Computed values

crystal; space group; theory; remark; top zone-centre optical mode [cm-1]
strontium copper hafnium selenide (Sr2Cu2HfSe5); #12; PET-OMat-S (machine-learned potential); without LO-TO splitting; 200
zirconium titanium platinum silicide (ZrTiPt2Si2); #160; PET-MAD-S 1.6 (machine-learned potential); without LO-TO splitting; 339